Computed values

| Formula | Space group | System | Theory | Mean isomer shift against CaSnO3 or SnO2 [mm/s] |
|---|---|---|---|---|
| trigonal Zr10CuSn7 | P-31m | Mössbauer signal from 119Sn nuclei | r2SCAN | 1.72 |